[r2SCAN meta-GGA] ordered Na0.5Li0.5H3Si2O6 (#9) (remark: doubtful: a label or description may not fit the structure that was computed): average distance d_avg from Li to the 5 nearest atoms = 2.163 Å